Calculated properties

- YTi₂As₃ (I4/mmm, tetragonal): HSE06 (remark: doubtful: it includes the strain energy of another functional's geometry) formation energy -1.09 eV atom⁻¹